* freestanding (100)-oriented tetragonal ZrO2 (P42/nmc) thin film with a thickness of 8 cation layers, reference cell for hkl: 3.6 × 3.6 × 5.2 Å, adsorbate loading per face: 1 NH3 per 37 Å²: r2SCAN+rVV10 (remark: not checked against measurements; it may have no barrier to the lower form; only metastable) surface stress f_xx (x along the 5.20 Å cell edge, tensile > 0) -1.92 N/m, transverse surface stress (90° to the 5.20 Å cell axis, tensile > 0) 2.06 N/m, magnitude of the shear component of the surface stress along the 5.20 Å axis 0.68 N/m